Computed values

## bare Ru(0001), surface Ru atom (bonded to 9 Ru, and to N of the adsorbate; 0.1 Å above the adsorbate-free surface's top heavy atom; one of 4 alike) beside intact adsorbed Mo(NtBu)2(NMe2)2, coverage 0.63 per nm²
PBEsol ΔSCF on r²SCAN+rVV10 geometries results
remark: its lab check passed, but had no case like this; partly dissociated, with a bond stretched by over 18%
Ru 3d5/2 binding energy (referenced to the Fermi level, calibrated to one measured line): 279.78 eV
ΔEB(Ru 3d5/2) relative to the substrate line: -0.21 eV